r²SCAN-D4//ωB97X-D3(BJ) gives the gas-phase dissociative ionization e⁻ + PtCpMe3 → PtCpMe2 + CH3⁺ + 2 e⁻ (remark: not checked against measurements) a thermochemical threshold at 0 K of 12.21 eV.

B2GP-PLYP-D3(BJ)//ωB97X-D3(BJ) gives the gas-phase dissociative ionization e⁻ + Sc(allyl)3 → Sc(allyl)2⁺ + allyl + 2 e⁻ (remark: not checked against measurements) a thermochemical threshold at 0 K of 8.33 eV.

r²SCAN-D4//ωB97X-D3(BJ) gives the gas-phase dissociative electron attachment e⁻ + Se(NEt2)(OH) → Se(NEt2)⁻ + OH (remark: not checked against measurements) a thermochemical threshold at 0 K of 1.04 eV.

ωB97M-V//ωB97X-D3(BJ) predicts that the gas-phase ion-pair formation e⁻ + YEt2(NH2) → YEt(NH2)⁺ (rearranged) + C2H5⁻ + e⁻ (remark: not checked against measurements) has a thermochemical threshold at 0 K of 8.23 eV.

r²SCAN-D4//ωB97X-D3(BJ) predicts that the gas-phase dissociative ionization e⁻ + Ti(NH2)(NMe2) → Ti(NH2) + NMe2⁺ (rearranged) + 2 e⁻ (remark: not checked against measurements; a structure keeps a stray imaginary mode) has a thermochemical threshold at 0 K of 9.48 eV.

B2GP-PLYP-D3(BJ)//ωB97X-D3(BJ) gives the gas-phase dissociative electron attachment e⁻ + Ge(NH2)(dmamp) → Ge(dmamp)⁻ (rearranged) + NH2 (dmamp: 1-dimethylamino-2-methyl-2-propoxo) (remark: not checked against measurements) a thermochemical threshold at 0 K of 3.42 eV.

PBE0-D3(BJ)//ωB97X-D3(BJ) predicts that WF₄(NiPr₂)⁺ formation from gas-phase WF₅(NiPr₂) (e⁻ + WF₅(NiPr₂) → WF₄(NiPr₂)⁺ + F + 2e⁻) (remark: not checked against measurements) has a thermochemical threshold at 0 K of 11.57 eV.

CCSD(T)//ωB97X-D3(BJ) gives the gas-phase dissociative ionization e⁻ + SnCl3(NMe2) → SnCl2(NMe2)⁺ + Cl + 2 e⁻ (remark: not checked against measurements) a thermochemical threshold at 0 K of 11.24 eV.

r²SCAN-D4//ωB97X-D3(BJ) predicts that the gas-phase dissociative ionization e⁻ + Y(NEtMe)2(OH) → Y(NEtMe)(OH)⁺ (rearranged) + NEtMe + 2 e⁻ (remark: not checked against measurements) has a thermochemical threshold at 0 K of 8.39 eV.

B2GP-PLYP-D3(BJ)//ωB97X-D3(BJ) predicts that the gas-phase dissociative electron attachment e⁻ + LaCp2(SH) → LaCp(SH) + Cp⁻ (remark: not checked against measurements) has a thermochemical threshold at 0 K of 2.81 eV.

B2GP-PLYP-D3(BJ)//ωB97X-D3(BJ) gives the gas-phase ion-pair formation e⁻ + Ge(NH2)(dmamp) → Ge(dmamp)⁺ + NH2⁻ + e⁻ (dmamp: 1-dimethylamino-2-methyl-2-propoxo) (remark: not checked against measurements) a thermochemical threshold at 0 K of 7.92 eV.

ωB97M-V//ωB97X-D3(BJ) predicts that the gas-phase dissociative electron attachment e⁻ + Te(tBu)Cl → TeCl + tBu⁻ (remark: not checked against measurements) has a thermochemical threshold at 0 K of 2.19 eV.